## amorphous hydrogenated silicon with 10 at.% hydrogen content (simulated as H$_{12}$Si$_{108}$), reaction Si-H + HBr → Si-Br + H2 of one molecule with one Si-H bond, at one 1.5 Å bond picked as typical, with the attacked Si bonded to H at 1.50, Si at 2.38, Si at 2.39 and Si at 2.41 Å, and the leaving H to 1 Si
r2SCAN+rVV10 results
remark: this method missed its lab check on reaction energies; a learned potential made the glass; some cells of the glass have a lower form
reaction Gibbs energy including by-product desorption to the gas phase at 25 °C and 1 bar of each gas: 0.04 eV
reaction Gibbs energy including by-product desorption to the gas phase at 400 °C and 1 bar of each gas: 0.14 eV
reaction Gibbs energy including by-product desorption to the gas phase at 900 °C and 1 bar of each gas: 0.24 eV

## wurtzite GaN (space group P63mc), B on Ga's site next to Mn on Ga's site, charge -1, C1 symmetry, local vibrational mode: the 7th highest of 7, in a phonon gap
r2SCAN results
normalized kinetic energy distribution (KED) weight in the mode for a neighboring N atom 1.58 Å away from the defect's B: 0.28
KE(defect B)/KE(mode): 0.21
normalized kinetic energy distribution (KED) weight in the mode for a neighboring N atom 1.66 Å away from the defect's B: 0.14
normalized kinetic energy distribution (KED) weight in the mode for a neighboring N atom 1.69 Å away from the defect's B: 0.10
normalized kinetic energy distribution (KED) weight in the mode for a neighboring N atom 1.71 Å away from the defect's B: 0.06
fractional contribution to the mode kinetic energy from a Mn atom in the neighbourhood of the defect: 0.04

## cubic-derived (Fm-3m) HfO$_{2}$ (100) film with 6 layers of metal ions and vacuum on both sides, with 1 H2O taken up on each face per 25 Å² cell
r2SCAN+rVV10 results
remark: not checked against measurements; the film left that phase as it relaxed, and what it became depends on the search; sensitive to the arrangement of H; the k-mesh can miss a band edge
energy from the valence band maximum to the vacuum level (average of both surfaces): 6.77 eV
χ (mean of both faces): 2.09 eV
calculated E$_{gap}$ (counting any surface states): 4.7 eV

## single Cl atom inserted into amorphous Ir$_{45}$Ta$_{55}$, in one cell, at the most stable site, with nearby atoms Ta 2.41, Ta 2.42, Ta 2.49, Ta 2.52, Ta 2.52, Ta 2.69 Å away, without zero-point energy
RPBE on rescaled r2SCAN geometries results
remark: not checked against measurements; the glass itself settled at a site, which makes this unsure; a most stable site has a host atom moved to another place, and a lower one may have been missed; a learned potential made the glass
solution energy per atom at the most stable site relative to Cl$_{2}$ gas: 0.95 eV

## a-Al$_{2}$O$_{3}$/a-InGaZnO$_{4}$ stack, O atom (bonded to 4 Al at 1.84 to 2.15 Å; 2.8 Å from the defect's centre; 3.2 Å into the amorphous Al2O3 from the interface) at In on Al's site (charge 0; 1.4 Å into the amorphous Al2O3 from the interface) in a stack
PBEsol ΔSCF on HSE06 geometries results
remark: atoms' shifts narrowly missed their lab check; one small model of the interface; includes a wider rearrangement of the stack; atoms move off their sites
O 1s chemical shift from the average binding energy in the bulk-like region of the amorphous Al$_{2}$O$_{3}$ in the absence of the defect: 0.54 eV
oxygen 1s chemical shift excluding final-state screening, referred to the average photoemission line inside the amorphous Al$_{2}$O$_{3}$ film without the defect: 0.66 eV
final-state contribution to the O 1s core-level shift relative to the mean line inside defect-free amorphous Al$_{2}$O$_{3}$: -0.12 eV

## amorphous SiO2 with 4.1 OH per nm², band of the Si-O stretch of OH bonded to Si (the higher in wavenumber of 2 such; 2 modes per cell) at the reacting site after the step O-H* + SiMe3(NC4H8) → O-SiMe2(NC4H8)* + CH4, 1.5 nm² cell
r2SCAN+rVV10 results
remark: such values missed their lab check in r2SCAN+rVV10; one small patch, and a learned potential made the glass; the product may have lower forms
lower end of the band's harmonic frequency range: 979 cm⁻¹
harmonic frequency ω of the band's highest-frequency mode: 1004 cm⁻¹

## rutile SnO$_{2}$, mercury incorporated on the tin sublattice, net spin 1 μB at charge -1 and 0 μB at charge -2
DD-r2SCAN results
remark: from an extrapolated curve; such barriers missed their lab check, and real ones can be far lower
classical activation energy for hole capture at charge -2, from the CC diagram: 1.32 eV

## bare, unpassivated (101) surface of the anatase polymorph of TiO$_{2}$, Cl atom (bonded to Mo; one of 2 alike) of intact adsorbed MoOCl4, coverage 0.86 per nm²
r2SCAN+rVV10 results
remark: partly dissociated, with a bond stretched by over 18%; at best metastable, as a reacted form is lower
bonded Cl–Mo distance: 2.28 Å
height z (z = 0 at the top heavy atom of the adsorbate-free surface): 4.1 Å

## metathesis reaction Hf(CH$_{3}$)F$_{3}$ + Al(CH$_{3}$)$_{3}$ → Hf(CH$_{3}$)$_{2}$F$_{2}$ + Al(CH$_{3}$)$_{2}$F in the gas phase
collision-limit rate theory on CCSD(T)//ωB97X-D3(BJ) results
remark: not checked against measurements; no saddle was found, and the real rate may be far lower; the pair may be trapped as a complex
log10 of an upper limit on the rate constant (cm³ molecule⁻¹ s⁻¹) at 100 °C in the high-pressure limit: -11.6
log10 of an upper limit on the rate constant (cm³ molecule⁻¹ s⁻¹) at 200 °C in the high-pressure limit: -10.9
log10 of an upper limit on the rate constant (cm³ molecule⁻¹ s⁻¹) at 300 °C in the high-pressure limit: -10.5
log10 of an upper limit on the rate constant (cm³ molecule⁻¹ s⁻¹) at 400 °C in the high-pressure limit: -10.2

## Si/Ti-terminated Ti$_{5}$Si$_{3}$(0001) with adsorbed C$_{6}$H$_{6}$
optB88-vdW//rev-vdW-DF2 results
remark: the same calculation in rev-vdW-DF2 missed its lab check; the program warned about an electronic state
E$_{ads}$ (negative if bound): -1.80 eV
formation energy ΔE$_{f}$ with respect to gaseous CH$_{4}$ and H$_{2}$: 4.48 eV

## initially bare amorphous Al2O3, after replacing 7.2 O per nm² by S, reaction O(surface) + H2S(g) → S(surface) + H2O(g), 1.11 nm² cell
RPBE//r2SCAN+rVV10 results
remark: not checked against measurements; a rebuilt layer, which a real surface needn't reach; one patch of a glass that a learned potential made
average reaction energy from zero to this coverage: 0.57 eV
average ΔE of reaction over the coverage range from 5.4 per nm² to the present coverage: 0.77 eV

## wurtzite AlN (space group P63mc), Ga on Al's site next to Li on Al's site, charge -1, spin 1/2, about Cs symmetry, nucleus: N with 3 Al at 1.82 to 1.85 Å and 1 Li at 1.95 Å, 3.31 Å from the atom with the most spin, mean of 2 alike
HSE06 results
¹⁴N isotropic hyperfine coupling constant: 2.92 MHz
dipolar hyperfine coupling T of ¹⁴N (A∥ = A$_{iso}$ + 2T): 1.93 MHz
atomic spin population (Voronoi partitioning): 0.035 electrons
s-orbital spin population in the atom's PAW sphere: 0.002 electrons
PAW-sphere p spin population of the atom: 0.025 electrons

## CH$_{2}$C(O)CHC(CH$_{2}$)O* + O* → CH$_{2}$C(O)CHC(CH)O* + OH* on Pt(111)
RPBE//rev-vdW-DF2 results
remark: not checked against measurements
ΔE$_{rxn}$ (species adsorbed separately): -0.12 eV

## initially bare Mo(100), then modified (added F: 5.1 per nm²), recoil ejection of MoF from the surface, kick along the outward normal to the group MoF as a whole with ligands that it shared with its neighbours, which has 9 Mo-Mo and 1 F-Mo bonds to the surface and whose Mo lies 1.48 Å below the highest atom, 0.79 nm² cell at 0 K
PBEsol on r2SCAN geometries results
remark: the same calculation in r2SCAN missed its lab check on differences between elements' cohesive energies
energy cost of removing a neutral MoF group with both fragment and surface held rigid: 8.47 eV

## H-doped MgZnO$_{2}$ (Pmc2₁), 3.12% H_O, 1.3×10²¹ cm⁻³, ordered alloy, periodic array of neutral dopants, site beside 2 Mg and 2 Zn, at the undoped r2SCAN lattice, site symmetry m, no spin-orbit coupling
r2SCAN results
remark: the same calculation in HSE06 missed its lab check; another form is close in energy, and other methods may prefer it
calculated doping-induced band gap change between the host-like band edges: 0.228 eV

## gaseous MoCp2, name: bis(cyclopentadienyl)molybdenum
binary-encounter-Bethe (BEB) theory on G0W0 levels//ωB97X-D3(BJ) results
remark: not checked against measurements
total cross section for ionization by electron impact at 50 eV: 31.3 Å²
total cross section for ionization by electron impact at 70 eV: 32.4 Å²
total cross section for ionization by electron impact at 100 eV: 31.0 Å²
total cross section for ionization by electron impact at 200 eV: 24.1 Å²
total cross section for ionization by electron impact at 500 eV: 13.9 Å²
total cross section for ionization by electron impact at 1000 eV: 8.41 Å²